{"compound": "Al6Ni7O18Sr", "space_group": "#2", "system": "temperature: 300", "method": "Boltzmann equation in r2SCAN+U", "average frequency-normalised phonon broadening at 300 K at the r2SCAN+U level [%]": 1.7, "relative contribution of phonon coherences to the lattice thermal conductivity at 300 K (BTE, r2SCAN+U) [%]": 15.32}